Crystal; Space group; System; Method; Remark; Mean electron effective mass [m_e]; measured
Pb₄Cd₂O₄BrCl₃; P1; under biaxial strain of -1.5% in the (010) plane; HSE; -; 0.45; -
Mg2Zn3SSe4; R3m; +3% biaxial strain in the (10-10) plane; r²SCAN; -; 0.17; -
Bi₂Sb₂STe₅; R3m; uniaxial strain ε = +1% along [112̄0]; r²SCAN+D3(BJ); -; 0.23; -
C₂H₁₂Ga₂N₂; P2₁/c; pressure: 2 GPa; r²SCAN+rVV10; -; 1.37; -
Hg2SiS4; I-42m; -; r²SCAN; -; 0.21; -
sulfur; C2/c; strained +4.5% in shear between [010] and [001]; TM; -; 0.54; -
RbKNaSb; P-6m2; -; TASK; -; 0.27; -
BaPb₄Se₅; Immm; -; r²SCAN; doubtful; 0.35; -
AlSn₂NbO₆; Amm2; -; r²SCAN; doubtful; 0.86; -
BaSr₂Ti₃O₉; P3̄m1; uniaxial strain ε = +2.4% along [112̄0]; r²SCAN; doubtful: the result may have an error that comes from the set-up or the analysis; 0.62; -
calcium zirconate; P4/mbm; -; DFT-LDA; -; 0.53; -
InGa₃Al₂N₆; R3; -; PBEsol+D3; -; 0.20; -
15R-silicon carbide; -; -; DFT-LDA; -; 0.35; electron mass 1 m_e (15R)
Ca₂MnSbO₆; C2/m; strained +2.4% in shear between [001] and [010]; r²SCAN; not the ground state; 1.22; -
C₁₆H₄Cl₄N₄; P1̄; pressure: 0.5 GPa; rVV10; -; 2.80; -
Ca₂BiInS₅; Cmc2₁; pressure: 6 GPa; GGA-PBEsol; -; 0.27; -
Mg₂Hg₂ZnTe₅; I4̄m2; under biaxial strain of +1% in the (001) plane; vdW-DF-C09; -; 0.07; -
Li2Al2SeS3; P1; P1 order with 58% unlike pairs; SG4; -; 0.30; -
PbSnS₂; Amm2; ε_biax = +1% in the (001) plane, all other strains zero; DFT-LDA; -; 0.20; -
Pb₂MgZnS₄; Pmm2; -; TASK; -; 0.35; -
Ba₄Ta₂O₉; P6₃/m; -; optPBE-vdW; doubtful; 1.06; -
Ga₇AlTe₃Se₅; P3m1; -; HSE06+D3(BJ); doubtful; 0.51; -
beta-lead(II) oxide; Pbcm; pressure: 1 GPa; DFT-LDA; -; 0.30; -
MgCd₂Hg₂Se₅; I4̄m2; -; MS-PBEl; -; 0.05; -
MgHg₂ZnTe₄; I4̄; -; vdW-DF-C09; -; 0.06; -
Gd₂CN₂O₂; P3̄m1; under biaxial strain of +0.75% in the (0001) plane; HSE; -; 0.72; -
C₆H₂₂Br₄N₂Sn; P1̄; pressure: 2 GPa; vdW-DF-cx; -; 1.18; -
Mg₃ZnIn₂P₂N₈; P1; -; AM05; -; 0.29; -
rock-salt NaF; Fm-3m; -; PBEsol+D3(BJ); -; 0.55; -
Na2H16SO12; P-1; +0.75% biaxial strain in the (001) plane; HSE06+D3; -; 0.52; -
ZrGeO4; Cm; -; LDA+U; -; 0.60; -
boron phosphide; P6₃/mmc; ε_biax = +1.5% in the (0001) plane, all other strains zero; GFN1-xTB (tight binding); doubtful; 0.28; unstrained BP (zincblende, F-43m): electron mass 0.67 m_e (300 K)